DFT results

| compound | space group | theory | density [g/cm³] | mean distance to the nearest neighbour [Å] | lattice constant a [Å] | lattice constant b [Å] | lattice constant c [Å] | β of the conventional cell [°] |
|---|---|---|---|---|---|---|---|---|
| In2HfWO7 | Cm | GGA-PBEsol | 6.832 | 1.957 | 6.633 | 9.425 | 5.568 | 100.6 |